Calculations on the Ge$_{0.15625}$Si$_{0.84375}$/Sn$_{0.0625}$Si$_{0.9375}$ interface on a (001) Si$_{0.5}$Ge$_{0.5}$ substrate with HSE06 + spin-orbit coupling yield an electron barrier from the first layer into the second of 0.012 eV, a hole barrier from the first layer into the second of -0.002 eV, a calculated first layer's gap of 0.849 eV and a calculated second layer's gap of 0.859 eV.
With r2SCAN with HSE06 band edges, we obtain for Gd on CdTe(110) (remark: this method failed a lab check: a barrier's change between two contacts on one III–V crystal; this method failed a lab check: a barrier's change between two nitrides or other such compounds on Si or Ge; 4f levels left out) an electron barrier of -0.10 eV and a hole barrier of 1.35 eV.